| Formula | Case | Theory | Remark | Energy gain on adsorption of an isolated atom, E(slab) + E(free atom) − E(adatom/slab) [eV] |
|---|---|---|---|---|
| a single Ta adatom on Ru(0001), with a quarter layer of O in hcp hollows (2×2) | including any reaction with the surface | PBEsol | the same calculation in r2SCAN+rVV10 missed its lab check; it reacts with the surface, and a lower structure may well be missing | 9.11 |